Simulation summary

r²SCAN predicts that a neutral vacant Sn site (VSn) in monoclinic SnSi2 in Cm, monoclinic (30-atom cell, Sn-rich) (remark: doubtful: it includes the strain energy of another functional's geometry) has a ΔEf of 3.89 eV.
PBEsol gives a neutral Y-on-Li antisite in LiYAgP2 in P2/m (30-atom cell, from the pure elements) a ΔEf of 0.60 eV.
PBEsol predicts that a neutral Co vacancy in B2 CoAl in Pm-3m (32-atom cell, Al-rich) has a ΔEf of 0.11 eV.
SevenNet-0 (machine-learned potential) gives a neutral vacant S site (VS) (next to 2 Bi and 1 Sb) in a sheet of BiSb3S3Te3 (20-atom cell, from the pure elements) a ΔEf of 0.97 eV.
SevenNet-0 (machine-learned potential) predicts that a neutral vacant Mo site (VMo) in trigonal PtMoSe3Te in P3m1, trigonal (24-atom cell, from the pure elements) (remark: doubtful: it includes the strain energy of another functional's geometry) has a ΔEf of 2.37 eV.
PBE gives a neutral vacant In site (VIn) (site 2 of 2) in tetragonal In3GaAl2Sb6 in P-4m2, tetragonal (24-atom cell, from the pure elements) a ΔEf of 2.48 eV.
PBEsol gives a neutral native Hf interstitial (Hf_i) in epsilon-hafnium(II) hydride in I4/mmm, tetragonal (24-atom cell, H-rich) a ΔEf of 10.75 eV.
PBEsol gives a neutral Ag vacancy in CaAg in Cmcm (24-atom cell, Ag-rich) a ΔEf of 0.80 eV.
PET-OMat-S (machine-learned potential) gives a neutral vacant Br site (VBr) in a sheet of TiPBr (36-atom cell, from the pure elements) a ΔEf of 2.16 eV.
SCAN predicts that neutral As on the Tl site (AsTl) in rhombohedral thallium arsenic selenide (Tl3AsSe3) in R3m, rhombohedral (28-atom cell, from the pure elements) (remark: doubtful: it includes the strain energy of another functional's geometry) has a ΔEf of 2.05 eV.
PBE+D3(BJ) predicts that a neutral native S interstitial (S_i) in hexagonal WSSe in P-6m2, hexagonal (24-atom cell, from the pure elements) has a ΔEf of 2.72 eV.
PBE+D4 gives neutral Mg on the Zn site (MgZn) (site 2 of 3) in trigonal MgCd2Zn3O6 in P3m1, trigonal (36-atom cell, from the pure elements) (remark: doubtful: it includes the strain energy of another functional's geometry) a ΔEf of -2.59 eV.